Calculated properties

[LAK on r2SCAN geometries] amorphous Ga-Zn oxide (Ga:Zn = 5:1), Ga atom (bonded to 4 O; to 5 O without the defect; 3.54 Å from the defect) at interstitial H (charge -1; as H on metal; nearest metals Ga at 1.5 Å, Ga at 2.4 Å, Ga at 2.6 Å, Ga at 3.0 Å and Ga at 3.1 Å) (remark: such values missed their lab check; a learned potential made the glass; usually not the lowest form at this charge): nuclear quadrupole coupling constant C_Q of ⁷¹Ga = -23.6 MHz
[LAK on r2SCAN geometries] amorphous In-Ga oxide (In:Ga = 1:2), Ga atom (bonded to 4 O; to 5 O without the defect; 2.25 Å from the defect) at an O vacancy (charge +2; the missing O was bonded to 2 In and 2 Ga; nearest metals In at 2.0 Å, Ga at 2.3 Å, Ga at 2.4 Å, In at 2.5 Å and In at 3.5 Å) (remark: such values missed their lab check; a learned potential made the glass): nuclear quadrupole coupling constant C_Q of ⁷¹Ga = -23.2 MHz
[HSE06 on r2SCAN geometries] amorphous Ga-Zn oxide (Ga:Zn = 1:5), Ga atom (bonded to 4 O and 1 H; to 4 O without the defect; 1.78 Å from the defect) at interstitial H (charge -1; as H on metal; nearest metals Zn at 1.7 Å, Ga at 1.8 Å, Zn at 2.2 Å, Zn at 3.0 Å and Zn at 3.1 Å) (remark: such values missed their lab check; a learned potential made the glass; usually not the lowest form at this charge; the sign means little, as η is near 1): nuclear quadrupole coupling constant C_Q of ⁷¹Ga = 6.8 MHz
[r2SCAN] indium gallium oxide (amorphous, 1 In per 5 Ga), Ga atom (bonded to 5 O; 2.21 Å from the defect) at an O vacancy holding one H (charge +1; as H on metal; the missing O was bonded to 3 Ga; nearest metals Ga at 1.7 Å, Ga at 2.1 Å, Ga at 2.2 Å, Ga at 3.4 Å and Ga at 3.6 Å) (remark: such values missed their lab check; a learned potential made the glass; the structure isn't a minimum in HSE06): nuclear quadrupole coupling constant C_Q of ⁷¹Ga = -19.4 MHz, EFG asymmetry parameter η = 0.62
[LAK on r2SCAN geometries] amorphous InGaZnO_x (In/Ga/Zn molar ratio 1/4/1), Ga atom (bonded to 4 O at 1.81 to 1.94 Å), defect-free, quenched sample 4 (remark: such values missed their lab check; a learned potential made the glass): nuclear quadrupole coupling constant C_Q of ⁷¹Ga = 19.4 MHz
[r2SCAN] amorphous InGaZnO_x (In/Ga/Zn molar ratio 1/3/6), Ga atom (bonded to 4 O; 2.81 Å from the defect) at an O vacancy holding one H (charge -1; as H on metal; the missing O was bonded to 1 Ga and 3 Zn; nearest metals Zn at 1.5 Å, Ga at 1.7 Å, Zn at 2.0 Å, Zn at 2.3 Å and Ga at 3.5 Å) (remark: such values missed their lab check; a learned potential made the glass; metals trap two of the electrons, and in HSE06 such forms are almost never as stable as charge +1): nuclear quadrupole coupling constant C_Q of ⁷¹Ga = 13.2 MHz, EFG asymmetry parameter η = 0.61
[r2SCAN] Ga2O3 with an amorphous structure, Ga atom (bonded to 4 O; 3.89 Å from the defect) at interstitial H (charge -1; as a hydroxyl; nearest metals Ga at 2.4 Å, Ga at 2.6 Å, Ga at 2.8 Å, Ga at 2.8 Å and Ga at 2.9 Å) (remark: such values missed their lab check; a learned potential made the glass; metals trap two of the electrons): nuclear quadrupole coupling constant C_Q of ⁷¹Ga = -20.6 MHz, EFG asymmetry parameter η = 0.41
[LAK on r2SCAN geometries] amorphous InGaZnO_x (In/Ga/Zn molar ratio 1/1/2), Ga atom (bonded to 4 O; 3.51 Å from the defect) at interstitial H (charge -1; as H on metal; nearest metals Ga at 1.7 Å, Zn at 1.8 Å, Zn at 2.3 Å, Ga at 2.4 Å and Ga at 3.5 Å) (remark: such values missed their lab check; a learned potential made the glass; usually not the lowest form at this charge): nuclear quadrupole coupling constant C_Q of ⁷¹Ga = -11.9 MHz
[r2SCAN] gallium zinc oxide (amorphous, 2 Ga per 1 Zn), Ga atom (bonded to 4 O; 2.93 Å from the defect) at an O vacancy with one H 4.1 Å away (charge -1; as H on metal; the missing O was bonded to 2 Ga and 1 Zn; the metals nearest to the vacant site are Zn at 1.3 Å, Ga at 1.4 Å, Ga at 2.5 Å, Ga at 3.3 Å and Ga at 3.7 Å) (remark: such values missed their lab check; a learned potential made the glass; metals trap two of the electrons; includes a lasting rearrangement of the glass): nuclear quadrupole coupling constant C_Q of ⁷¹Ga = 17.5 MHz, EFG asymmetry parameter η = 0.46
[r2SCAN] amorphous InGaZnO_x (In/Ga/Zn molar ratio 1/2/1), Ga atom (bonded to 4 O; 3.00 Å from the defect) at an O vacancy holding one H (charge -1; as H on metal; the missing O was bonded to 1 In, 1 Ga and 1 Zn; nearest metals Zn at 1.7 Å, Ga at 1.9 Å, In at 2.6 Å, Ga at 3.0 Å and Ga at 3.4 Å) (remark: such values missed their lab check; a learned potential made the glass; it may ionize in a larger cell; metals trap two of the electrons, and in HSE06 such forms are almost never as stable as charge +1): nuclear quadrupole coupling constant C_Q of ⁷¹Ga = -19.0 MHz, EFG asymmetry parameter η = 0.79
[HSE06 on r2SCAN geometries] gallium zinc oxide (amorphous, 1 Ga per 1 Zn), Ga atom (bonded to 4 O; 3.13 Å from the defect) at an O vacancy holding one H (charge +1; as H on metal; the missing O was bonded to 2 Ga and 1 Zn; nearest metals Ga at 1.8 Å, Zn at 2.0 Å, Ga at 3.1 Å, Ga at 3.5 Å and Zn at 3.6 Å) (remark: such values missed their lab check; a learned potential made the glass; the sign means little, as η is near 1): nuclear quadrupole coupling constant C_Q of ⁷¹Ga = -17.6 MHz
[r2SCAN] indium gallium oxide (amorphous, 2 In per 1 Ga), Ga atom (bonded to 5 O; 3.31 Å from the defect) at interstitial H (charge -1; as a hydroxyl; nearest metals In at 2.6 Å, In at 2.6 Å, In at 2.6 Å, Ga at 2.8 Å and In at 2.9 Å) (remark: such values missed their lab check; a learned potential made the glass; it may ionize in a larger cell; metals trap two of the electrons, and in HSE06 such forms are almost never as stable as charge +1; the sign means little, as η is near 1): nuclear quadrupole coupling constant C_Q of ⁷¹Ga = 8.1 MHz, EFG asymmetry parameter η = 0.98